Computed values

LDA run on wurtzite ZnO, (0001) film at 0% biaxial strain, uniform polarization reversal through the layered hexagonal structure (remark: not checked against measurements) finished: ferroelectric switching barrier = 268.8 meV per formula unit
r²SCAN run on wurtzite GaN with Ca on 16.7% of the cation sites and Zr on 16.7% of the cation sites, stress-free, one quasi-random Ga32Ca8Zr8N48 cell, uniform polarization reversal through the layered hexagonal structure (remark: not checked against measurements) finished: ferroelectric switching barrier = 245.9 meV per formula unit, E_reversed − E_initial (dopants fixed in place) = -2.5 meV per formula unit, c-axis spontaneous polarization, half the polarization change on switching = 112.9 μC/cm2
HSE06 on r2SCAN+rVV10 geometries run on polar Pca2₁ phase of ZrO₂ with 6.25 cat.% Y and compensating vacancies on 1.56% of O sites, (001)-oriented film at -3% epitaxial strain, biaxial, one Zr₃₀Y₂O₆₃ special quasirandom structure, uniform switching through the Pbcm phase, oxygen ions passing through the cation planes (remark: not checked against measurements) finished: ferroelectric switching barrier = 127.9 meV per formula unit
r2SCAN+rVV10 run on ZrO₂ in the polar orthorhombic Pca2_1 phase, (001) film, -3% biaxial strain, homogeneous switching via Pbcm with O crossing the cation planes (remark: not checked against measurements) finished: ferroelectric switching barrier = 113.5 meV per formula unit, c-axis spontaneous polarization, half the polarization change on switching = 63.4 μC/cm2
LDA run on polar orthorhombic (Pca21) Hf0.5Zr0.5O2 with Ga on 6.25% of the cation sites and compensating vacancies on 1.56% of the O sites, (001) film at 0% biaxial strain, one quasi-random Hf15Zr15Ga2O63 cell, uniform polarization reversal through the tetragonal structure (remark: not checked against measurements) finished: ferroelectric switching barrier = 45.3 meV per formula unit, E_reversed − E_initial (dopants fixed in place) = 36.8 meV per formula unit, c-axis spontaneous polarization, half the polarization change on switching = 48.1 μC/cm2
r²SCAN run on polar orthorhombic (Pca21) Hf0.5Zr0.5O2 with Si on 6.25% of the cation sites, (111) film at -2% biaxial strain, one quasi-random Hf15Zr15Si2O64 cell, uniform polarization reversal with the polar and spacer layers swapping roles (remark: not checked against measurements) finished: ferroelectric switching barrier = 11.3 meV per formula unit, E_reversed − E_initial (dopants fixed in place) = -0.8 meV per formula unit, c-axis spontaneous polarization, half the polarization change on switching = 37.9 μC/cm2
LDA run on polar Pca2₁ phase of Hf₀.₅Zr₀.₅O₂ with 6.25 cat.% Gd and compensating vacancies on 1.56% of O sites, Hf₁₅Zr₁₅Gd₂O₆₃ SQS (one configuration), (111) film strained biaxially by 0%, collective polarization reversal with role reversal of polar and spacer layers (remark: not checked against measurements) finished: ferroelectric switching barrier = 42.2 meV per formula unit, E_reversed − E_initial (dopants fixed in place) = 19.6 meV per formula unit, c-axis spontaneous polarization, half the polarization change on switching = 50.8 μC/cm2
r²SCAN run on HfO₂ in the polar orthorhombic phase (space group Pca2_1, No. 29) with uncompensated V_O on 6.25% of O sites, stress: 0, cell: Hf₃₂O₆₀, polarization switching: homogeneous, path: via tetragonal (remark: not checked against measurements) finished: ferroelectric switching barrier = 73.0 meV per formula unit, E_reversed − E_initial (dopants fixed in place) = 0.1 meV per formula unit, c-axis spontaneous polarization, half the polarization change on switching = 54.4 μC/cm2
GGA-PBEsol run on Ca and V co-doped wurtzite AlN (8.33% and 4.17% of cation sites, respectively), fully relaxed, one Al₄₂Ca₄V₂N₄₈ SQS, uniform switching through the layered hexagonal (P6_3/mmc) structure (remark: not checked against measurements) finished: ferroelectric switching barrier = 152.2 meV per formula unit, E_reversed − E_initial (dopants fixed in place) = 3.4 meV per formula unit, c-axis spontaneous polarization, half the polarization change on switching = 125.7 μC/cm2
GGA-PBEsol run on ytterbium-doped wurtzite GaN (4.17% of cation sites), stress-free, single Ga₄₆Yb₂N₄₈ special quasirandom structure, lowest-barrier path found without constraints for polarization reversal in 48 formula units (remark: not checked against measurements) finished: ferroelectric switching barrier = 107.1 meV per formula unit
GGA-PBEsol run on polar o-HfO₂ with 6.25% of the cations replaced by Ce, Hf₃₀Ce₂O₆₄ SQS (one configuration), (001) film strained biaxially by -2%, collective polarization reversal with role reversal of polar and spacer layers (remark: not checked against measurements) finished: ferroelectric switching barrier = 65.7 meV per formula unit, E_reversed − E_initial (dopants fixed in place) = 0.0 meV per formula unit, c-axis spontaneous polarization, half the polarization change on switching = 57.3 μC/cm2
GGA-PBEsol run on lutetium-doped wurtzite AlN (8.33% of cation sites), (0001) film, equibiaxial strain +1%, one SQS realization (Al₄₄Lu₄N₄₈), lowest unconstrained path found for polarization switching in 48 f.u. (remark: not checked against measurements) finished: ferroelectric switching barrier = 75.1 meV per formula unit
r²SCAN run on polar orthorhombic (Pca21) ZrO2 with Ge on 6.25% of the cation sites, with the dopants filling adjacent cation planes in turn, normal to the polar phase's c axis, stress-free, Zr30Ge2O64 cell, uniform polarization reversal with the polar and spacer layers swapping roles (remark: not checked against measurements) finished: ferroelectric switching barrier = 6.9 meV per formula unit, E_reversed − E_initial (dopants fixed in place) = -11.9 meV per formula unit, c-axis spontaneous polarization, half the polarization change on switching = 41.3 μC/cm2
HSE06 on r2SCAN+rVV10 geometries run on polar orthorhombic (Pca21) HfO2 with Ce on 12.5% of the cation sites, with the dopants filling adjacent cation planes in turn, normal to the polar phase's a axis, stress-free, Hf28Ce4O64 cell, uniform polarization reversal with the polar and spacer layers swapping roles (remark: not checked against measurements; may be too low, as this method's own top may lie elsewhere; another path to the same state is lower) finished: ferroelectric switching barrier = 38.0 meV per formula unit
HSE06 on r2SCAN+rVV10 geometries run on polar orthorhombic (Pca21) ZrO2 with Mg on 3.12% of the cation sites and compensating vacancies on 1.56% of the O sites, (001) film at -1% biaxial strain, one quasi-random Zr31MgO63 cell, uniform polarization reversal through the tetragonal structure (remark: not checked against measurements) finished: ferroelectric switching barrier = 31.6 meV per formula unit
r²SCAN run on polar Pca2₁ phase of ZrO₂ with 6.25 cat.% Sc and compensating vacancies on 1.56% of O sites, (001)-oriented film at -3% epitaxial strain, biaxial, one Zr₃₀Sc₂O₆₃ special quasirandom structure, uniform switching through the Pbcm phase, oxygen ions passing through the cation planes (remark: not checked against measurements) finished: ferroelectric switching barrier = 104.7 meV per formula unit, E_reversed − E_initial (dopants fixed in place) = 1.4 meV per formula unit, c-axis spontaneous polarization, half the polarization change on switching = 65.0 μC/cm2